When CoRe2Si3Ta3 [P-62m, hexagonal] is calculated with DFT (r2SCAN) (remark: the magnetic order is undecided), the maximum atomic magnetic moment μ_max is 1.08 μ_B, the saturation magnetization is 0.00 T, the absolute spin polarisation at the Fermi level is 0.00 % and the lowest energy among non-FM spin configurations, referenced to FM is -3.8 meV per magnetic atom.

We ran r2SCAN+rVV10 on La(0001) (P63/mmc) on top of Bi2Al4O9(010) (Pbam) (remark: this method failed a lab check: work of separation) and found that its work of separation (WoS) is 3.32 J/m².

We ran DFT (r2SCAN) on TaRe2Al [Fm-3m] and found that its calculated density is 15.80 g cm⁻³, its cohesive energy is 6.95 eV atom⁻¹ and its electronic density of states at the Fermi level N(E_F) is 0.764 per eV per atom.

We ran r2SCAN+rVV10 with HSE06 band edges on 1L-ZrSSe/1L-HfSe2 (remark: this method failed a lab check: barrier for holes) and found that its valence band offset E_v(bottom layer) − E_v(top layer) is 0.433 eV.

We ran r2SCAN+rVV10 with HSE06 band edges on Mo3Si(100) (Pm-3n)/CaO(100) (Fm-3m) (remark: this method failed a lab check: a barrier's change between two metals on one substrate) and found that its n-type Schottky barrier is 1.80 eV and its p-type Schottky barrier is 3.51 eV.

We ran r2SCAN+rVV10 with HSE06 band edges on monolayer InSe on a Ca2N electrode (remark: the sheet didn't stay whole; this method failed a lab check: a barrier's change between two contacts, against spectra) and found that its n-type Schottky barrier is 0.348 eV and its p-type Schottky barrier is 2.06 eV.

We ran r2SCAN+rVV10 with HSE06 band edges on Fm-3m Ca(100) on Fm-3m CaS(100) (remark: this method failed a lab check: a barrier's change between two metals on one substrate) and found that its n-type Schottky barrier is 0.201 eV and its p-type Schottky barrier is 3.19 eV.

When HfO2(110) (Fm-3m) on top of YF3(010) (Pnma) is calculated with r2SCAN+rVV10, the work of separation (WoS) is 1.33 J/m², the shortest film–substrate distance is 2.04 Å and the interface dipole is -0.671 eV.

We ran r2SCAN+rVV10 with HSE06 band edges on Ru(0001) on Ti-terminated PbTiO3(100) and found that its n-type Schottky barrier is 0.840 eV.

When BaO(100) (Fm-3m) on top of SrSnO3(010) (Pnma) is calculated with r2SCAN+rVV10, the work of separation (WoS) is 3.09 J/m², the shortest film–substrate distance is 2.08 Å and the interface dipole is -2.19 eV.

We ran r2SCAN+rVV10 on Ag(100) (Fm-3m) on top of CaS(100) (Fm-3m) and found that its shortest film–substrate distance is 2.73 Å and its interface dipole is 1.25 eV.

We ran r2SCAN+rVV10 with HSE06 band edges on the NaF(100) (Fm-3m)/HoN(100) (Fm-3m) interface (remark: 4f levels left out) and found that its valence band offset E_v(film) − E_v(substrate) is -5.71 eV and its conduction band offset E_c(film) − E_c(substrate) is 2.29 eV.

When Al3Hf3NNb2 [P63/mcm, hexagonal] is calculated with DFT-PBEsol, the magnetization M is 0.00 μB per atom.

When R-3c LaAlO3(10-14) on R-3m RbLaO2(10-14), fit 2 is calculated with r2SCAN+rVV10 with HSE06 band edges, the valence band offset E_v(film) − E_v(substrate) is -0.781 eV and the conduction band offset E_c(film) − E_c(substrate) is -0.283 eV.

We ran r2SCAN+rVV10 on CdF2(110) (Fm-3m) on top of ZnO(11-20) (P63mc), coincidence cell 3 and found that its work of separation (WoS) is 1.00 J/m², its shortest film–substrate distance is 2.01 Å and its interface dipole is -0.405 eV.

When the MgSe(100) (Fm-3m)/AlGaAs2(100) (P-4m2) [zincblende (110)] interface is calculated with r2SCAN+rVV10 with HSE06 band edges, the valence band offset E_v(film) − E_v(substrate) is -1.59 eV and the conduction band offset E_c(film) − E_c(substrate) is -0.800 eV.

When LiZn(111) (Fd-3m) on top of TaON(100) (P21/c) is calculated with r2SCAN+rVV10, the shortest film–substrate distance is 1.83 Å and the interface dipole is -2.25 eV.

We ran r2SCAN+rVV10 with HSE06 band edges on CoGe2(110) (Cmce)/CuAlSe2(101) (I-42d) (remark: this method failed a lab check: a barrier's change between two metals on one substrate) and found that its n-type Schottky barrier is 1.16 eV and its p-type Schottky barrier is 1.15 eV.

We ran a dielectric-dependent hybrid + spin-orbit coupling on the junction between LaScO3 and SrTiO3, coherently strained to (001)-oriented NdScO3 (remark: this method failed a lab check: barrier for electrons) and found that its conduction band offset E_c(second layer) − E_c(first layer) is -2.52 eV.

When the SrF2(110) (Fm-3m)/MgSiAs2(001) (I-42d) interface, coincidence cell 2 is calculated with r2SCAN+rVV10 with HSE06 band edges, the valence band offset E_v(film) − E_v(substrate) is -5.60 eV and the conduction band offset E_c(film) − E_c(substrate) is 1.72 eV.

When SrF2(111) (Fm-3m) on top of RbDyO2(0001) (R-3m) is calculated with r2SCAN+rVV10, the work of separation (WoS) is 0.154 J/m², the shortest film–substrate distance is 3.06 Å and the interface dipole is 0.215 eV.

We ran r2SCAN+rVV10 with HSE06 band edges on the KF(100) (Fm-3m)/Y3TaO7(010) (C2221) interface and found that its valence band offset E_v(film) − E_v(substrate) is -2.89 eV and its conduction band offset E_c(film) − E_c(substrate) is 0.444 eV.

We ran r2SCAN+rVV10 with HSE06 band edges on the MgO2H2(0001) (P-3m1)/BeTe(110) (F-43m) interface and found that its valence band offset E_v(film) − E_v(substrate) is -0.249 eV and its conduction band offset E_c(film) − E_c(substrate) is 3.91 eV.

When PbF2(110) (Fm-3m) on top of BiOI(001) (P4/nmm) is calculated with r2SCAN+rVV10, the work of separation (WoS) is 0.216 J/m², the shortest film–substrate distance is 3.41 Å and the interface dipole is 0.0597 eV.